DFT results

- LuHg$_{2}$AgSe$_{2}$S$_{2}$ (Cm, no. 8): r2SCAN+SOC heat of formation -0.8 eV per atom